DFT results

BEEF-vdW predicts that TaW$_2$Nb$_2$ (I4/mmm) has a heat of formation of -0.06 eV per atom.
PBEsol gives MgLi$_2$SnSe$_3$Te (Cm) (remark: doubtful: two programs disagree under PBEsol) a directional harmonic mean hole mass ⟨1/m$_h$*⟩⁻¹ of 0.483 m0.
LDA predicts that PtNi$_2$Ge$_3$ (P4/mmm) (remark: without LO-TO splitting) has a highest Γ-point phonon frequency of 203 1/cm.
r2SCAN+SOC predicts that SrIr3B2 (P6/mmm) has a volume per atom of 13.7 Å^3/atom.
r2SCAN+rVV10 predicts that Ge2TiF8 (C2/m) (remark: doubtful) has a unit-cell parameter c of 5.024 angstrom.
BEEF-vdW gives Y$_6$Pd$_2$Li$_3$Ag (I4mm) a volume per atom of 23.9 Å^3/atom.
HSE06 predicts that Ag2ZnVTe4 (I-4) has a theoretical VBM–CBM gap of 0.00 eV.
PBEsol predicts that Al2GaInN4 (P-42m) has a heat of formation of -0.86 eV per atom.
PBEsol predicts that CdSc2InN (P4/mmm) has an electrical resistivity at 300 K of 25.6 μΩ·cm.
PBEsol gives BaMgAuAg (R3m) a ρ$_{0λ}$ averaged over transport directions of 15.06 10⁻¹⁶ Ω m², an in-plane ρ$_0$ × λ (⊥ c) of 12.95 10⁻¹⁶ Ω m², a bulk resistivity × MFP, c direction of 22.32 10⁻¹⁶ Ω m², a polycrystalline Poisson's ratio ν (Hill average) of 0.295, a polycrystalline P-wave velocity of 3.068 km s⁻¹ and a polycrystalline transverse sound velocity of 1.654 km s⁻¹.
GFN1-xTB (tight binding) predicts that SiC (Imm2) (-1.5% biaxial strain in the (001) plane) has a total energy per atom referenced to zero strain of 7.479 meV per atom and a mean in-plane stress σ$_∥$ (positive = tensile) of -6.619 GPa.
PBEsol predicts that Mg$_4$TiSiO$_8$ (F-43m) (remark: doubtful) has an electron band mass of 3.65 m0.